{"compound": "Ge4Si3C", "space_group": "Cm", "system": "(001) in-plane biaxial strain of -3.6%", "method": "PBEsol", "density of states within about 0.2 eV of the Fermi energy [states/eV per atom]": 0.145, "strain energy per atom [meV/atom]": 27.11, "average in-plane stress (tensile positive) [GPa]": -6.331}
{"compound": "anti-ReO3 tricopper nitride", "system": "uniaxial strain ε = -2.4% along [001]", "method": "AM05", "strain energy per atom [meV/atom]": 6.725, "uniaxial normal stress (compression negative) [GPa]": -6.902}